DFT results

DFT (r2SCAN) predicts that layered hexagonal (held flat) AlN with Lu on 33.3% of the cation sites (stress-free, one quasi-random Al32Lu16N48 cell) (remark: the same calculation in HSE06 missed its lab check) has a theoretical band gap (counting any defect levels) of 1.9 eV.